DFT results

According to DFT (PBEsol), orthorhombic ordered K₀.₅Na₀.₅TaO₃ in Amm2 has a volume of 12.5 Å³ per atom.
At the hybrid DFT (HSE06) level, rhombohedral Y₆WO₁₂ in R3̄ shows a calculated smallest direct gap of 4.559 eV.
At the r2SCAN+D4 level, In2SeS in P-6m2 (+1% biaxial strain in the (0001) plane) shows a calculated band gap of 0.82 eV.
At the MACE-MPA-0 (machine-learned potential) level, hexagonal In₂SnAs in P6₃/mmc shows a bulk modulus of 44 GPa.